We ran r²SCAN ΔSCF on HSE06 geometries on an added Na atom (bonded to 6 O at 2.37 to 2.73 Å; 2.9 Å into the amorphous SiO2 from the interface) at interstitial Na (charge +1; 2.9 Å into the amorphous SiO2 from the interface) in a stack of SiO2/Si3N4 interface (remark: atoms' shifts narrowly missed their lab check; one small model of the interface) and found that its Na 1s core-electron binding energy shift (ΔCEBE) from gas-phase NaCl (vacuum-level reference) to the solid (amorphous Si3N4 VBM reference) is -7.35 eV.